Computed values

Formula & Space group & System & Theory & Result \\
\hline
rock salt cadmium monoxide & - & +1% (001) biaxial strain & vdW-DF3-opt1 & density of states N(E) averaged over approximately EF ± 0.2 eV 0.216 states/eV per atom; Fermi-surface average of vF 2.279 10⁵ m/s \\
Li7Au2 & P-31m & - & BEEF-vdW & density of states N(E) averaged over approximately EF ± 0.2 eV 0.352 states/eV per atom \\
Ag₂Cu₇ & P3̄1m, no. 162 & in the unit cell of Ni₂Cu₇ & mBEEF & density of states N(E) averaged over approximately EF ± 0.2 eV 0.246 states/eV per atom \\
1T-zirconium(IV) telluride & - & uniaxially strained by +0.8% along [11̄00] & DFT-LDA & density of states N(E) averaged over approximately EF ± 0.2 eV 0.328 states/eV per atom; Fermi-surface average of vF 4.276 10⁵ m/s \\
Ga₂Al₂N₃P & Cm, no. 8 & uniaxially strained by +1% along [001] & optB88-vdW & density of states N(E) averaged over approximately EF ± 0.2 eV 0.034 states/eV per atom \\
ordered Hf₀.₂₅Ti₀.₇₅Si₀.₅Ge₀.₅ & Pm, no. 6 & uniaxially strained by +1.5% along [001], zero transverse strain & DFT (PBEsol) & density of states N(E) averaged over approximately EF ± 0.2 eV 0.315 states/eV per atom; E(ε) − E(0) 2.255 meV atom⁻¹; uniaxial stress (tension positive) 3.148 GPa \\
YZr₂Rh₄Zn & R3̄m, no. 166 & - & DFT-LDA & density of states N(E) averaged over approximately EF ± 0.2 eV 0.728 states/eV per atom \\
CoIr₂Pd₃ & R32, no. 155 & - & r2SCAN meta-GGA & density of states N(E) averaged over approximately EF ± 0.2 eV 1.146 states/eV per atom; spin polarisation in the vicinity of the Fermi level -4.05 %; highest spin magnetic moment among all atomic sites 2.164 μ_B \\